First-principles data

- cubic Y4Si3 (I-43d, No. 220): HSEsol (remark: doubtful: the average over energy may be far from the value at the Fermi level itself, and can even change the other way) density of states within about 0.4 eV of the Fermi energy 0.340 states/eV per atom